Calculated properties

KLaGe in Pnma / DFT (r2SCAN) / net moment: 0.0 μB per atom
La2YRhO6 in Pmc21 / DFT (r2SCAN) / net moment: 0.0 μB per atom
Al₃TiO₆ in P2/c / DFT (r2SCAN) / net moment: 0.0 μB per atom
La5Sb4P in P63/mmc / r²SCAN+rVV10 / net moment: 0.0 μB per atom